Simulation summary

Compound & Symmetry & Case & Theory & Result & observed \\
\hline
MoSI & F-43m & - & r²SCAN+rVV10 & ρ 6.05 g/cm3; energy above the lowest-energy combination of other phases -23 meV atom⁻¹; cohesive energy (E_coh) 4.25 eV/atom & - \\
Pr2PdO4 & Cmce & - & r²SCAN & ρ 7.26 g/cm3; energy above the lowest-energy combination of other phases 22 meV atom⁻¹ & - \\
InNbS2 & P-6m2 & - & r²SCAN+rVV10 & ρ 5.53 g/cm3; energy above the lowest-energy combination of other phases -22 meV atom⁻¹; cohesive energy (E_coh) 4.95 eV/atom; density of states at the Fermi level 0.35 per eV per atom & - \\
Ga2TeS2 & Cc & - & r²SCAN+rVV10 & ρ 4.54 g/cm3; energy above the lowest-energy combination of other phases 63 meV atom⁻¹; cohesive energy (E_coh) 3.57 eV/atom & - \\
Sr2GdMoO6 & P2_1/c & - & r²SCAN & ρ 6.16 g/cm3; energy above the lowest-energy combination of other phases 20 meV atom⁻¹; cohesive energy (E_coh) 6.03 eV/atom & - \\
ScHfN2 & P6_3/mmc & - & r²SCAN+rVV10 & ρ 9.19 g/cm3; energy above the lowest-energy combination of other phases 74 meV atom⁻¹; cohesive energy (E_coh) 7.26 eV/atom; density of states at the Fermi level 0.33 per eV per atom & - \\
smirnite (Bi2O2(TeO3)) & - & - & r²SCAN & ρ 7.75 g/cm3; energy above the lowest-energy combination of other phases -25 meV atom⁻¹; cohesive energy (E_coh) 3.90 eV/atom & density = 7.78 g/cm³ (smirnite, specific gravity) \\
Zr2Cu2Si3 & Cmcm & - & r²SCAN & ρ 6.15 g/cm3; energy above the lowest-energy combination of other phases 46 meV atom⁻¹; cohesive energy (E_coh) 5.33 eV/atom; density of states at the Fermi level 0.30 per eV per atom & - \\
Hf2TaMn3 & P4/mmm & - & r²SCAN & ρ 12.52 g/cm3; energy above the lowest-energy combination of other phases 116 meV atom⁻¹; cohesive energy (E_coh) 5.09 eV/atom; density of states at the Fermi level 0.66 per eV per atom & - \\
Bi4Si3O12 & I-43d & - & r²SCAN & ρ 6.74 g/cm3; energy above the lowest-energy combination of other phases -24 meV atom⁻¹; cohesive energy (E_coh) 5.19 eV/atom & density = 6.8 g/cm³ (single crystal) \\
Ca16Ge15O46(CO2) & P-1 & - & r²SCANh & ρ 4.99 g/cm3; energy above the lowest-energy combination of other phases 137 meV atom⁻¹ & - \\
Ba2BiSbO6 & R-3 & - & r²SCAN & ρ 7.41 g/cm3; energy above the lowest-energy combination of other phases -42 meV atom⁻¹; cohesive energy (E_coh) 4.83 eV/atom & - \\
PbMo6S8 & R-3 & - & r²SCAN & ρ 5.97 g/cm3; energy above the lowest-energy combination of other phases -14 meV atom⁻¹; cohesive energy (E_coh) 4.79 eV/atom; density of states at the Fermi level 0.47 per eV per atom & density = 6.18 g/cm³ (Chevrel) \\
NbIrMoS7 & C2/m & non-spin-polarized & r²SCAN+D4 & ρ 5.47 g/cm3; density of states at the Fermi level 0.207 per eV per atom & - \\
BiCrO3 & Pnma & - & r²SCAN+rVV10 & ρ 8.92 g/cm3; energy above the lowest-energy combination of other phases 4 meV atom⁻¹; cohesive energy (E_coh) 4.88 eV/atom & BiCrO3 (perovskite, C2/c): density = 8.715 g/cm³ (from unit-cell volume) \\
CaCd7Zn8Te12Se4 & P1 & non-spin-polarized & HSEsol & ρ 5.59 g/cm3 & - \\